vacuum-separated HfO2 (101) slab containing 8 cation planes and constructed from the non-centrosymmetric orthorhombic structure (space group Pca2_1), polar axis c, in-plane lattice relaxed, with areas as cut, with 1 × (OH⁻ added on the positive face and H⁺ added on the negative face) per 36 Å² cell | r²SCAN+rVV10 (remark: not checked against measurements) | average M–O_2c bond length on the positive polar face 2.00 Å | average net atomic charge (Bader) of oxygen with 2 cation neighbors at the polarization's positive face -1.27 e | average M–O_3c bond length on the positive polar face 2.17 Å | average net atomic charge (Bader) of oxygen with 3 cation neighbors at the polarization's positive face -1.33 e | d_avg(OH–cation) for 2-fold coordination at the positive polar surface 2.18 Å | mean Bader charge on OH bonded to 2 cations at the positive polar face -0.69 e
freestanding Hf0.5Zr0.5O2 membrane with (001) faces and 2 cation layers, derived from the monoclinic P21/c polymorph, layered order with Hf and Zr each on every other plane, no surface passivation | r²SCAN+rVV10 (remark: not checked against measurements; it may have no barrier to the lower form; only metastable) | average bond length of 2-fold coordinated O at the surface with the higher vacuum level 2.04 Å | avg. O Bader charge (bound to 2 cations, higher-E_vac face) -1.28 e | average bond length of 3-fold coordinated O at the surface with the higher vacuum level 2.03 Å | avg. O Bader charge (bound to 3 cations, higher-E_vac face) -1.28 e | average bond length of 4-fold coordinated O at the surface with the higher vacuum level 2.21 Å | avg. O Bader charge (bound to 4 cations, higher-E_vac face) -1.34 e
vacuum-separated ZrO2 (011) slab containing 8 cation planes and constructed from the non-centrosymmetric orthorhombic structure (space group Pca2_1), polar axis along c, under +1.5% biaxial strain, 1 OH⁻ adsorbed on the positive surface and 1 H⁺ on the negative surface per 39 Å² cell | r²SCAN+rVV10 (remark: not checked against measurements) | average M–O_2c bond length on the positive polar face 2.00 Å | average net atomic charge (Bader) of oxygen with 2 cation neighbors at the polarization's positive face -1.26 e | average M–O_3c bond length on the positive polar face 2.12 Å | average net atomic charge (Bader) of oxygen with 3 cation neighbors at the polarization's positive face -1.30 e | d_avg(OH–cation) for 1-coordinate OH at the positive polar surface 1.94 Å | average Bader charge q_B of OH attached to 1 cation on the positively polarised face -0.64 e